rev-vdW-DF2 predicts that Ni_5 cluster on the clean MgO(100) surface (no chemical reaction with the support) (remark: the same calculation in r2SCAN+rVV10 missed its lab check; the flat form isn't level) has an energy of the heaped or upright form less the flat-lying form of -1.31 eV.
HSE06 gives Hf5CuSb3 [P6_3/mcm] (r2SCAN-relaxed structure) a product of bulk resistivity and electron mean free path for current along a, with constant mean free path of 34.8 ×10⁻¹⁶ Ω m², a ρλ along the c axis at constant λ of 13.0 ×10⁻¹⁶ Ω m² and a resistivity times electron mean free path (same λ for all states, from the directional mean of the conductivity) of 22.3 ×10⁻¹⁶ Ω m².